DFT (r2SCAN) predicts that W<sub>3</sub>As<sub>4</sub> (C2/m, no. 12) has a volume of 17.5 Å³ per atom. r2SCAN+rVV10 gives Ca<sub>2</sub>YSe<sub>3</sub> (Immm, no. 71) a volume of 24.7 Å³ per atom. DFT (r2SCAN) predicts that Sr<sub>2</sub>PdZn<sub>3</sub>Ge<sub>4</sub> (P-4m2, no. 115) has a volume of 20.1 Å³ per atom. DFT (r2SCAN) gives Ti<sub>3</sub>V<sub>2</sub>Zn (P4/mmm, no. 123) a volume of 15.9 Å³ per atom.